DFT results

NbWS3Te (P3m1), I substituting for Te, under +0.8% of biaxial strain in the (0001) plane (on the ordered crystal's own axes), 1 in 4; rev-vdW-DF2 (remark: doubtful); electronic DOS in a window of about ±0.4 eV centered on the Fermi energy: 0.332 states/eV per atom
TaAs2(100) slab (C2/m, no. 12), 12.3 Å thick film; GGA-PBE; average nearest-neighbor distance: 2.629 Å; film thickness (nucleus to nucleus): 10.72 Å; shortest interatomic contact: 2.522 Å